formula & symmetry & system & functional & result & experiment \\
\hline
Zr$_2$PSe$_2$ & P6$_3$mc & - & vdW-DF-cx & density ρ 5.62 g cm⁻³; E$_{compound}$ − E$_{competing}$ phases 6 meV/atom; density of states at the Fermi level 0.32 per eV per atom & - \\
strontium osmium hydride (Sr$_2$OsH$_6$) & Fm-3m & - & DD-r2SCANH with spin-orbit coupling & theoretical VBM–CBM gap 4.39 eV & - \\
cubic magnesium hexafluorozirconate & - & gap: HSE06, wavelength: 589, thickness: 500 & r2SCAN with independent particles and HSE06's gap & variation of the optical absorption onset with polarisation 0.00 eV; optical absorption coefficient α at 589 nm 0.00 per μm; maximum theoretical power conversion efficiency (PCE) of a solar absorber layer 500 nm thick 0.0 %; high-frequency dielectric constant ε$_∞$ in the independent-particle approximation 1.95; Abbe's number 81.8 & - \\
indium vanadium oxide (In$_2$V$_2$O$_7$) & C2/m & - & HSE & theoretical VBM–CBM gap 1.28 eV & - \\
Ba$_3$Ge$_2$N$_2$ & P2$_1$/m & neutral N-site vacancy, N-rich chemical potentials & r²SCAN & E$_f$ 1.23 eV & - \\
ordered Sn$_{0.5}$Ge$_{0.5}$O$_2$ & Cmmm & - & r²SCAN & density ρ 6.60 g cm⁻³; E$_{compound}$ − E$_{competing}$ phases 49 meV/atom; crystal binding energy relative to isolated atoms 4.84 eV atom⁻¹ & - \\
Eu & Cmme & (001) surface & r2SCAN+rVV10 & WF 2.90 eV & Eu (bcc, Im-3m): work function = 2.5 eV \\
pyrite-type GeN$_2$(100) slab & Pa-3 & - & r2SCAN+rVV10 & γ$_{surf}$ 2.20 J/m² & - \\
PrIrAl4Si2 & P4/mmm & (001) surface & r²SCAN & γ$_{surf}$ 1.02 J/m² & - \\
NiAs-type aluminum arsenide & - & - & r²SCAN & ΔE$_f$ -0.31 eV atom⁻¹ & AlAs (F-43m): formation enthalpy = -116.3 kJ/mol (298.15 K) \\
Ca2Sb2O7 & Imma & (110) surface & band alignment in G0W0 (on r2SCAN's bands) & G0W0 ionization potential of the most stable surface 8.71 eV; one-shot GW electron affinity at the most stable facet 4.07 eV & - \\
Sr4MoO6 & R-3c & - & r2SCAN+rVV10 & shear modulus of elasticity 49 GPa; modulus of elasticity 128 GPa & - \\